Relaxed structures from a DFT study of O on As's site at the Ga core of the perfect 60° dislocation in GaAs (F-43m)

They can include metastable forms and reference structures, such as a clean host or a free molecule. Learned potentials proposed many of the starting structures, and made any amorphous part.

The defect in the dipole's cell (As287Ga288O, charge +1), relaxed in r2SCAN:
576
Lattice="18.9511 -19.7375 -0.8986 22.6495 19.7375 0.508 0 0 16.0337" pbc="T T T"
As 24.852 -0.416 -0.231
As 23.033 -3.698 0.013
Ga 18.34 -2.885 -0.001
Ga 25.34 -2.856 0.013
Ga 23.191 -6.164 0.142
As 16.103 -3.762 0.088
As 20.636 -16.861 0.215
Ga 23.021 -16.026 0.211
As 23.188 -13.558 0.239
As 25.609 -10.273 0.232
Ga 20.932 -9.449 0.225
As 20.884 -6.987 0.165
As 27.963 -6.915 0.205
Ga 16.264 -6.206 0.226
As 30.349 -3.428 0.178
Ga 16.109 -16.034 0.271
As 16.27 -13.581 0.333
Ga 25.554 -12.766 0.254
Ga 18.578 -12.739 0.27
As 18.625 -10.284 0.271
Ga 27.955 -9.44 0.272
Ga 30.303 -5.993 0.272
Ga 14.046 -9.506 0.391
As 14.004 -7.077 0.393
Ga 11.649 -3.016 0.42
As 11.141 -0.642 0.388
As 11.752 -10.332 0.517
Ga 32.878 -2.754 0.496
Ga 9.479 -6.365 0.626
As 7.164 -7.042 0.729
As 9.474 -3.984 0.749
As 40.419 -0.438 0.671
As 33.496 -0.331 0.746
Ga 35.907 0.435 0.705
Ga 5.171 -2.855 0.88
As 36.441 2.862 0.85
Ga 34.388 6.986 0.973
As 5.709 -0.44 1.077
Ga 8.137 0.329 1.07
Ga 1.194 0.44 1.053
As 8.823 2.743 1.141
As 32.036 6.297 1.078
Ga 31.836 3.894 1.154
Ga 29.818 10.292 1.171
Ga 11.36 3.448 1.265
As 11.317 6 1.25
As 25.307 6.201 1.348
Ga 13.653 6.92 1.325
Ga 27.545 7.09 1.253
As 13.659 9.443 1.274
As 27.527 9.504 1.259
Ga 16.003 10.269 1.348
Ga 25.333 13.588 1.343
Ga 25.45 3.767 1.436
As 18.409 6.151 1.405
Ga 20.711 6.985 1.4
As 20.67 9.445 1.375
Ga 22.972 10.286 1.351
As 23.029 12.74 1.382
As 16.065 12.758 1.355
Ga 18.425 13.555 1.399
As 25.504 16.039 1.424
As 14.451 -0.545 1.545
As 16.261 2.833 1.46
As 23.228 2.861 1.502
Ga 18.563 3.686 1.488
As 18.62 16.019 1.463
Ga 20.995 16.863 1.47
O 30.026 3.132 1.62
As 21.376 -0.438 1.745
Ga 16.681 0.384 1.666
Ga 23.631 0.423 1.728
As 28.384 -0.197 1.75
As 19.529 -3.714 2.025
Ga 21.804 -2.879 1.984
As 26.655 -3.588 2.059
Ga 14.938 -2.93 2.073
Ga 29.011 -2.682 2.108
Ga 30.281 1.269 2.143
Ga 19.528 -16.02 2.227
Ga 22.042 -12.727 2.243
As 22.102 -10.258 2.23
Ga 24.435 -9.436 2.225
As 17.426 -7.011 2.23
As 24.413 -6.95 2.161
Ga 19.705 -6.168 2.159
Ga 26.745 -6.095 2.183
As 17.184 -16.882 2.264
As 19.708 -13.561 2.266
Ga 15.182 -12.718 2.348
As 29.12 -10.319 2.293
Ga 17.486 -9.455 2.278
As 31.48 -6.888 2.305
As 15.199 -10.289 2.379
Ga 12.876 -6.263 2.414
As 12.755 -3.851 2.402
Ga 10.646 -9.516 2.545
Ga 33.856 -6.126 2.456
As 34.013 -3.64 2.512
As 10.619 -7.12 2.601
Ga 36.449 -2.867 2.574
As 36.959 -0.436 2.699
Ga 39.345 0.421 2.685
Ga 6.076 -6.203 2.759
Ga 8.463 -3.094 2.796
Ga 32.582 0.774 2.758
As 6.16 -3.774 2.859
Ga 35.455 3.821 2.853
As 33.157 3.123 3
As 35.535 6.23 2.952
As 9.05 -0.727 3.098
As 2.267 -0.416 3.051
Ga 4.647 0.436 3.079
As 5.2 2.863 3.111
Ga 7.652 3.619 3.14
Ga 28.9 3.869 3.067
Ga 30.997 7.153 3.107
As 7.76 6.111 3.163
As 28.751 6.275 3.183
Ga 10.14 6.887 3.234
As 30.967 9.541 3.157
As 12.672 2.703 3.308
As 24.114 9.463 3.347
Ga 12.489 10.315 3.257
Ga 26.395 10.308 3.282
As 26.429 12.741 3.331
Ga 13.15 0.232 3.427
As 26.689 2.933 3.377
Ga 14.993 3.634 3.421
As 14.881 6.12 3.353
As 21.884 6.162 3.409
Ga 17.208 6.965 3.396
Ga 24.155 7.018 3.362
As 17.181 9.443 3.361
Ga 19.508 10.264 3.38
As 19.573 12.729 3.4
Ga 21.901 13.565 3.397
Ga 24.433 16.888 3.444
As 19.777 2.858 3.518
Ga 22.048 3.707 3.49
As 22.097 16.022 3.464
As 17.907 -0.445 3.718
Ga 20.167 0.411 3.709
Ga 27.055 0.51 3.694
As 24.84 -0.422 3.77
As 23.031 -3.7 4.017
Ga 18.343 -2.879 4.006
Ga 25.337 -2.859 4.018
Ga 23.19 -6.166 4.148
As 16.107 -3.753 4.096
As 20.635 -16.86 4.223
Ga 23.019 -16.025 4.218
As 23.187 -13.557 4.247
As 25.609 -10.271 4.239
Ga 20.931 -9.449 4.231
As 20.883 -6.987 4.171
As 27.964 -6.912 4.212
Ga 16.274 -6.192 4.234
As 30.346 -3.424 4.192
Ga 16.101 -16.034 4.278
As 16.267 -13.58 4.338
Ga 25.553 -12.765 4.26
Ga 18.576 -12.739 4.277
As 18.624 -10.283 4.276
Ga 27.955 -9.438 4.276
Ga 30.304 -5.991 4.274
Ga 14.073 -9.476 4.401
As 14.016 -7.055 4.402
Ga 11.649 -3.019 4.427
As 11.141 -0.644 4.395
As 11.787 -10.284 4.527
Ga 32.866 -2.737 4.504
Ga 9.479 -6.369 4.634
As 7.163 -7.045 4.739
As 40.42 -0.436 4.679
As 33.455 -0.304 4.738
Ga 35.884 0.451 4.702
As 9.474 -3.987 4.756
As 36.427 2.875 4.844
Ga 5.17 -2.855 4.889
Ga 34.443 7.05 4.983
As 5.707 -0.44 5.086
Ga 8.135 0.33 5.08
Ga 1.194 0.441 5.061
As 29.927 3.071 5.128
Ga 32.146 3.971 5.058
As 32.13 6.36 5.076
As 8.821 2.743 5.15
Ga 27.575 7.039 5.226
Ga 29.814 10.289 5.184
Ga 11.361 3.448 5.275
As 11.317 6 5.259
Ga 13.653 6.92 5.334
As 13.659 9.443 5.282
As 27.536 9.467 5.251
Ga 25.492 3.751 5.389
As 18.409 6.152 5.414
As 25.32 6.189 5.351
Ga 20.711 6.985 5.409
As 20.671 9.445 5.384
Ga 16.003 10.269 5.357
Ga 22.972 10.285 5.36
As 23.029 12.74 5.391
As 16.066 12.758 5.364
Ga 18.425 13.555 5.408
Ga 25.333 13.589 5.352
As 25.504 16.039 5.433
As 16.261 2.833 5.469
As 23.25 2.865 5.491
Ga 18.562 3.686 5.497
As 18.62 16.02 5.472
Ga 20.995 16.864 5.478
As 14.451 -0.544 5.553
Ga 16.681 0.385 5.674
Ga 23.63 0.425 5.732
As 21.375 -0.437 5.752
As 28.276 -0.364 5.757
As 19.53 -3.714 6.031
Ga 21.805 -2.879 5.991
As 26.61 -3.658 6.068
Ga 14.938 -2.928 6.082
Ga 28.953 -2.777 6.125
Ga 30.272 0.877 6.113
Ga 19.523 -16.022 6.234
As 22.093 -10.268 6.238
Ga 24.424 -9.455 6.233
As 17.428 -7.011 6.238
As 24.392 -6.977 6.169
Ga 19.706 -6.169 6.167
Ga 26.719 -6.14 6.193
As 17.18 -16.881 6.271
As 19.704 -13.564 6.274
Ga 22.036 -12.734 6.251
As 29.119 -10.318 6.3
Ga 17.489 -9.457 6.287
As 31.478 -6.885 6.311
Ga 15.183 -12.725 6.36
As 15.203 -10.292 6.388
Ga 12.876 -6.261 6.424
As 12.755 -3.849 6.411
Ga 33.854 -6.12 6.461
As 34.012 -3.632 6.512
Ga 10.644 -9.515 6.554
As 10.618 -7.119 6.611
Ga 36.448 -2.86 6.58
As 36.949 -0.426 6.694
Ga 39.338 0.424 6.687
Ga 6.076 -6.204 6.767
Ga 8.465 -3.095 6.803
Ga 32.575 0.734 6.822
As 6.161 -3.775 6.867
Ga 35.464 3.794 6.887
As 33.175 3.087 7.025
As 35.54 6.215 6.962
As 9.052 -0.728 7.105
As 2.264 -0.415 7.061
Ga 4.645 0.437 7.088
As 5.195 2.864 7.12
Ga 7.649 3.619 7.149
Ga 31.002 7.123 7.101
Ga 28.762 3.89 7.152
As 7.758 6.112 7.171
As 28.73 6.296 7.22
Ga 10.139 6.888 7.241
As 30.969 9.521 7.161
As 12.675 2.704 7.318
Ga 12.488 10.317 7.264
Ga 26.402 10.291 7.274
As 26.433 12.73 7.332
Ga 13.151 0.233 7.436
As 26.603 2.904 7.416
Ga 14.998 3.634 7.432
As 14.883 6.121 7.362
As 21.89 6.159 7.414
Ga 17.21 6.965 7.405
Ga 24.164 7.01 7.363
As 17.182 9.443 7.37
As 24.118 9.456 7.352
Ga 19.51 10.264 7.389
As 19.573 12.73 7.409
Ga 21.901 13.566 7.405
As 19.785 2.858 7.52
Ga 22.061 3.705 7.484
As 22.095 16.024 7.473
Ga 24.432 16.889 7.452
As 17.906 -0.446 7.725
Ga 20.166 0.41 7.715
Ga 27.043 0.485 7.71
As 24.824 -0.439 7.778
As 23.02 -3.712 8.027
Ga 18.344 -2.88 8.014
Ga 25.324 -2.877 8.027
As 16.107 -3.753 8.104
As 20.623 -16.859 8.236
Ga 23.011 -16.027 8.229
As 25.605 -10.278 8.248
Ga 20.929 -9.454 8.241
As 20.877 -6.993 8.181
As 27.959 -6.925 8.221
Ga 16.274 -6.192 8.242
Ga 23.184 -6.176 8.157
As 30.338 -3.442 8.2
Ga 16.116 -16.034 8.298
As 23.182 -13.56 8.256
Ga 25.55 -12.77 8.27
Ga 18.578 -12.741 8.288
As 18.624 -10.285 8.287
Ga 27.952 -9.446 8.287
Ga 30.3 -6 8.286
As 16.272 -13.581 8.351
Ga 14.075 -9.476 8.407
As 14.017 -7.055 8.41
Ga 11.649 -3.016 8.437
As 11.142 -0.641 8.405
As 11.789 -10.285 8.533
Ga 32.874 -2.748 8.514
Ga 9.479 -6.366 8.643
As 7.166 -7.047 8.746
As 40.41 -0.432 8.686
Ga 35.913 0.444 8.723
As 9.475 -3.985 8.766
As 33.505 -0.327 8.77
Ga 5.171 -2.856 8.896
As 36.454 2.867 8.873
Ga 34.449 7.049 8.986
As 5.707 -0.44 9.093
Ga 8.136 0.329 9.087
Ga 1.186 0.442 9.069
As 29.907 3.098 9.147
Ga 32.135 3.977 9.053
As 32.134 6.363 9.083
As 8.822 2.742 9.157
Ga 27.564 7.07 9.238
Ga 29.818 10.285 9.184
Ga 11.361 3.449 9.282
As 11.316 6.001 9.266
Ga 13.653 6.921 9.342
As 13.659 9.444 9.289
As 27.53 9.489 9.268
Ga 25.445 3.745 9.413
As 18.413 6.151 9.422
As 25.318 6.187 9.361
Ga 20.717 6.981 9.415
As 20.674 9.442 9.392
Ga 16.002 10.271 9.364
Ga 22.977 10.282 9.365
As 23.03 12.737 9.397
As 16.064 12.762 9.37
Ga 18.423 13.56 9.415
Ga 25.336 13.582 9.353
As 25.505 16.035 9.437
As 16.271 2.835 9.479
As 23.218 2.855 9.513
Ga 18.578 3.686 9.507
As 18.617 16.026 9.479
Ga 20.992 16.867 9.487
As 14.454 -0.543 9.563
Ga 16.684 0.385 9.684
Ga 23.619 0.415 9.738
As 21.366 -0.445 9.761
As 28.274 -0.371 9.764
As 19.524 -3.719 10.041
Ga 21.799 -2.886 10
As 26.605 -3.665 10.076
Ga 14.94 -2.928 10.091
Ga 28.948 -2.786 10.13
Ga 30.268 0.886 10.063
As 22.09 -10.272 10.249
Ga 24.422 -9.459 10.243
As 17.424 -7.014 10.247
As 24.389 -6.982 10.178
Ga 19.702 -6.173 10.177
Ga 26.716 -6.147 10.202
As 17.166 -16.88 10.303
Ga 19.514 -16.024 10.255
As 19.7 -13.567 10.288
Ga 22.034 -12.737 10.263
As 29.118 -10.322 10.31
Ga 17.486 -9.46 10.297
As 31.478 -6.893 10.321
Ga 15.18 -12.728 10.37
As 15.2 -10.295 10.397
Ga 12.877 -6.261 10.432
As 12.756 -3.849 10.42
Ga 33.854 -6.126 10.472
As 34.012 -3.64 10.527
Ga 10.646 -9.515 10.559
As 10.619 -7.119 10.619
Ga 36.448 -2.863 10.593
As 36.958 -0.43 10.721
Ga 39.341 0.423 10.706
Ga 6.077 -6.204 10.773
Ga 8.464 -3.094 10.812
Ga 32.561 0.725 10.811
As 6.16 -3.774 10.875
Ga 35.453 3.789 10.897
As 33.162 3.08 11.025
As 35.537 6.21 10.969
As 9.05 -0.727 11.114
As 2.265 -0.417 11.064
Ga 4.645 0.436 11.094
As 5.198 2.863 11.126
Ga 31 7.125 11.103
Ga 7.65 3.618 11.155
Ga 28.751 3.906 11.154
As 7.758 6.11 11.18
As 28.725 6.309 11.231
Ga 10.139 6.885 11.25
As 30.969 9.523 11.167
As 12.675 2.705 11.325
Ga 12.488 10.313 11.273
Ga 26.396 10.306 11.286
As 26.43 12.74 11.344
Ga 13.152 0.234 11.444
As 26.6 2.906 11.427
Ga 14.997 3.635 11.438
As 14.882 6.121 11.369
As 21.89 6.158 11.427
Ga 17.21 6.965 11.412
Ga 24.163 7.009 11.368
As 17.182 9.443 11.376
As 24.117 9.456 11.363
Ga 19.51 10.264 11.394
As 19.573 12.73 11.414
Ga 21.902 13.566 11.41
As 19.793 2.858 11.544
Ga 22.07 3.705 11.514
As 22.096 16.023 11.478
Ga 24.433 16.886 11.457
As 17.909 -0.445 11.737
Ga 20.17 0.409 11.728
Ga 27.035 0.485 11.707
As 24.82 -0.443 11.783
As 23.018 -3.714 12.036
Ga 18.344 -2.88 12.025
Ga 25.323 -2.881 12.035
As 16.107 -3.754 12.114
As 20.637 -16.863 12.241
Ga 23.02 -16.028 12.235
As 20.874 -6.996 12.19
As 27.959 -6.927 12.23
Ga 23.182 -6.178 12.167
As 30.337 -3.447 12.205
Ga 16.074 -16.037 12.325
As 23.186 -13.561 12.265
Ga 25.552 -12.77 12.279
Ga 18.57 -12.745 12.3
As 18.618 -10.289 12.298
As 25.606 -10.278 12.257
Ga 20.925 -9.457 12.251
Ga 27.953 -9.447 12.295
Ga 16.273 -6.194 12.252
Ga 30.3 -6.005 12.294
As 16.259 -13.585 12.365
Ga 14.072 -9.48 12.416
As 14.016 -7.058 12.42
Ga 11.65 -3.017 12.445
As 11.142 -0.642 12.411
As 11.786 -10.289 12.541
Ga 32.869 -2.75 12.525
Ga 9.48 -6.367 12.65
As 40.422 -0.438 12.696
Ga 35.896 0.449 12.736
As 7.166 -7.043 12.754
As 9.475 -3.985 12.774
As 33.482 -0.322 12.776
Ga 5.17 -2.855 12.904
As 36.387 2.876 12.918
Ga 34.444 7.045 12.992
As 5.706 -0.439 13.101
Ga 8.134 0.33 13.095
Ga 1.195 0.438 13.078
Ga 32.137 3.967 13.062
As 32.129 6.355 13.084
As 8.822 2.743 13.165
As 29.915 3.059 13.15
Ga 27.553 7.092 13.231
Ga 29.821 10.29 13.189
Ga 11.361 3.449 13.29
As 11.316 6.001 13.275
As 13.659 9.443 13.299
As 27.529 9.506 13.282
Ga 25.497 3.754 13.444
As 18.41 6.151 13.43
As 25.319 6.193 13.376
Ga 13.653 6.92 13.35
Ga 20.712 6.984 13.424
As 20.671 9.445 13.399
Ga 16.003 10.268 13.372
Ga 22.973 10.286 13.372
As 23.029 12.74 13.405
As 16.066 12.757 13.379
Ga 18.425 13.555 13.423
Ga 25.333 13.588 13.365
As 25.504 16.039 13.447
As 16.263 2.833 13.486
As 23.26 2.862 13.547
Ga 18.565 3.686 13.515
As 18.622 16.019 13.486
Ga 20.997 16.862 13.494
As 14.452 -0.545 13.571
Ga 16.681 0.384 13.692
As 21.38 -0.438 13.774
As 28.25 -0.39 13.759
Ga 23.639 0.418 13.754
Ga 21.805 -2.881 14.012
As 19.528 -3.716 14.051
As 26.604 -3.667 14.085
Ga 14.939 -2.929 14.1
Ga 28.948 -2.798 14.135
Ga 30.251 0.83 14.088
As 24.39 -6.981 14.187
Ga 19.703 -6.172 14.187
Ga 26.716 -6.146 14.209
As 17.187 -16.886 14.293
Ga 19.528 -16.024 14.252
As 19.705 -13.566 14.293
Ga 22.037 -12.736 14.269
As 22.092 -10.27 14.257
As 29.119 -10.318 14.32
Ga 17.479 -9.464 14.307
Ga 24.423 -9.457 14.251
As 17.423 -7.017 14.256
As 31.479 -6.887 14.332
Ga 15.164 -12.738 14.384
As 15.189 -10.303 14.408
Ga 12.877 -6.262 14.441
As 12.755 -3.85 14.429
Ga 33.856 -6.127 14.479
As 34.018 -3.641 14.531
Ga 10.648 -9.513 14.568
As 10.619 -7.118 14.629
Ga 36.454 -2.866 14.598
As 36.962 -0.435 14.72
Ga 39.347 0.418 14.709
Ga 6.076 -6.202 14.782
Ga 8.464 -3.093 14.82
Ga 32.55 0.709 14.831
As 6.16 -3.773 14.883
Ga 35.351 3.783 14.957
Ga 28.69 4.028 14.983
As 35.509 6.199 14.985
As 9.051 -0.727 15.121
As 2.267 -0.417 15.077
Ga 4.647 0.436 15.105
As 5.2 2.863 15.136
As 33.01 3.084 15.12
Ga 31.022 7.145 15.103
Ga 7.652 3.619 15.165
As 7.759 6.111 15.189
As 30.971 9.536 15.176
As 12.673 2.704 15.333
As 28.732 6.374 15.257
Ga 10.139 6.888 15.26
Ga 12.488 10.316 15.283
Ga 26.393 10.31 15.303
Ga 14.994 3.634 15.447
As 14.882 6.121 15.378
As 21.885 6.161 15.434
Ga 17.208 6.965 15.421
Ga 24.155 7.019 15.38
As 17.181 9.443 15.386
As 24.113 9.463 15.37
Ga 19.509 10.264 15.404
As 19.573 12.729 15.424
As 26.429 12.743 15.354
Ga 21.901 13.565 15.421
Ga 13.15 0.233 15.453
As 19.781 2.856 15.544
As 26.675 2.914 15.511
Ga 22.053 3.707 15.518
As 22.097 16.022 15.489
Ga 24.433 16.887 15.468
As 17.906 -0.45 15.744
Ga 20.166 0.408 15.735
Ga 27.084 0.487 15.74
